Computed values

compound & symmetry & method & enthalpy of formation [eV atom⁻¹] \\
\hline
YbNi2Ge2 & I4/mmm & r2SCAN meta-GGA & -0.63 \\
Th4Mn2As3N4 & #139 & r2SCAN meta-GGA & -1.54 \\